{"formula": "Mo1 Ni2", "sg": "Fd-3m, No. 227", "xc": "DFT-r2SCAN", "mean atomic volume [Å³/atom]": 11.9}